formula	system	theory	remark	result
am-Al2O3 with a surface OH concentration of 7.2 per nm²	surface Al atom (bonded to 4 O, and to Si of the adsorbate; 1.4 Å below the adsorbate-free surface's top heavy atom) beside reacted SiH2 (turned into H3OSi (with OH from the slab, on Al)), coverage 0.90 per nm²	r2SCAN ΔSCF on r2SCAN+rVV10 geometries	its lab check passed, but had no case like this; one small patch, and a learned potential made the glass; the surface is metastable, as it has a lower form; other products may be lower	Al 2p3/2 binding energy shift relative to the substrate peak 0.02 eV; Al 2p3/2 CLS in the initial-state approximation, relative to the substrate peak 0.15 eV; final-state contribution to the Al 2p3/2 core-level shift relative to the substrate peak -0.13 eV
bare, unpassivated (110) NiAl	surface Al atom (bonded to 6 Ni and 4 Al, and to O of the adsorbate; 0.1 Å above the adsorbate-free surface's top heavy atom; one of 2 alike) beside intact adsorbed SO2, coverage 1.08 per nm²	PBEsol ΔSCF on r2SCAN+rVV10 geometries	its lab check passed, but had no case like this	Al 2p3/2 binding energy shift relative to the substrate peak 0.36 eV
bare RuAl(110)	surface Al atom (bonded to 6 Ru and 4 Al, and to O of the adsorbate; level with the adsorbate-free surface's top heavy atom) beside intact adsorbed acetylacetone (enol), coverage 1.00 per nm²	RPBE ΔSCF on r2SCAN+rVV10 geometries	its lab check passed, but had no case like this	Al 2p3/2 binding energy shift relative to the substrate peak 0.63 eV
low-cristobalite SiO2 (101) facet terminated by single silanols at 4.9/nm²	Al atom (bonded to O and 2 C, and to O of the surface) of intact adsorbed AlMe2(OiPr), coverage 0.61 per nm²	HSE06 ΔSCF on r2SCAN+rVV10 geometries	not checked against measurements	Al 2p3/2 core-level shift relative to Al bonded to O and 2 C in gas-phase AlMe2(OiPr) -0.59 eV
bare, unpassivated (10-10) AlN	surface Al atom (bonded to 3 N, and to Cl of the adsorbate; level with the adsorbate-free surface's top heavy atom; Al-N 1.84 to 1.91 Å, Al-adsorbate Cl 2.29 Å; one of 2 alike) beside intact adsorbed HfCl4, coverage 1.08 per nm²	r2SCAN ΔSCF on r2SCAN+rVV10 geometries	its lab check passed, but had no case like this	Al 2p3/2 binding energy shift relative to the substrate peak 1.25 eV; Al 2p3/2 CLS in the initial-state approximation, relative to the substrate peak 1.17 eV; final-state contribution to the Al 2p3/2 core-level shift relative to the substrate peak 0.08 eV
pristine Ru(0001)	Al atom (in CH3Al; bonded to C, and to 3 Ru of the surface) of reacted AlMe2Cl (split into CH3Al (on Ru), CH3 (on Ru) and Cl (on Ru)), coverage 0.99 per nm²	RPBE ΔSCF on r2SCAN+rVV10 geometries	not checked against measurements; other products may be lower	Al 2p3/2 XPS chemical shift vs. gas-phase Al(CH3)2Cl (its Al bonded to 2 C and Cl), corrected by adding the work function of the surface without the adsorbate -3.23 eV